First-principles data

compound, symmetry, system, theory, remark, result
monoclinic HfO2(001) slab, P21/c, 7.8 Å film, DFT-LDA, doubtful: it includes the strain energy of another functional's geometry, specific surface energy 1.90 J/m^2
FeNiSe2, P-3m1, -, DFT (PBEsol), -, formation energy per atom -0.19 eV atom⁻¹
Sc3InAl2Sb6, P4mm, "neutral Al vacancy (site 1 of 2), 48-atom cell, from the pure elements", DFT (PBE), -, defect formation energy 0.32 eV
wurtzite ZnO, P63mc, "N substituting for O, 12.5% N", DFT (PBEsol), "doubtful: the moment doesn't fit the electron count, so bands are partly filled on this k-mesh", total magnetization of the cell 0.612 μB; maximum site-projected spin moment 0.198 μB
Co4HfZrSi4, C2/m, "(010) surface, 3.7 Å film", PW91, -, workfunction 4.61 eV
V2MnCo, P4/mmm, -, DFT (PBEsol), -, DOS near EF (about ±0.2 eV) 0.845 states/eV per atom; Fermi-surface average of vF 2.575 10⁵ m/s; electron spin polarization in an energy window around EF 41.69 %; maximum site-projected spin moment 1.092 μB; shear modulus (VRH average) 91.66 GPa; Young's modulus (Voigt–Reuss–Hill average) 243.3 GPa
In2GaAlN4, I-4, "neutral Al antisite on the In site (Al(In)) (site 1 of 2), 32-atom cell", DFT (PBEsol), -, average outward breathing displacement of the defect's nearest neighbours -0.192 Å; largest displacement magnitude among host-lattice atoms 0.195 Å
In2SbAs, P-4m2, "neutral As self-interstitial (As(i)), 32-atom cell", DFT (PBE), -, total magnetization of the cell 1.006 μB; maximum site-projected spin moment 0.131 μB
rutile GeO2(100) slab, P42/mnm, 8.9 Å film, DFT (PBEsol), -, mean NN distance 1.863 Å; film thickness measured between the outermost atomic centers 8.625 Å; closest atom–atom distance 1.833 Å
RuC2(100) slab, Pmmn, 6.4 Å film, optB88-vdW, -, workfunction 4.73 eV
CuInSe2, P-4m2, "neutral Se interstitial, 32-atom cell, from the pure elements", MACE-MPA-0 (machine-learned potential), -, defect formation energy 1.32 eV
ScInN2, R-3m, "neutral vacant N site (Va(N)) (next to 6 In), 32-atom cell, from the pure elements", r2SCAN meta-GGA, doubtful, defect formation energy 2.08 eV